DFT results

crystal	case	method	remark	areal density of contacts from the film's Nb to the electrode's Al [per nm²]	shortest length of contacts from the film's Nb to the electrode's Al [Å]	mean length of contacts from the film's Nb to the electrode's Al [Å]
FE KNbO3 (tetragonal, P4mm, (001) orientation) between the Co-terminated faces of two CoAl(001) electrodes shorted together	16 cation planes thick, ending in NbO2 below and KO above, CsCl-type CoAl strained to fit the film, abrupt single-domain model, polarized toward the top interface, at the interface that the polarization points away from	r2SCAN+rVV10	not checked against measurements	6.3	3.25	3.25